First-principles data

We ran DFT-LDA on tetragonal Al₂FeLa₃O₉ (P4/mmm, No. 123) (-3% biaxial strain parallel to (001)) (remark: doubtful) and found that its largest single-site spin moment (m_max) is 2.167 μB.
When SiSn (P63mc) is calculated with GGA-PBE, the E_f is 0.16 eV atom⁻¹.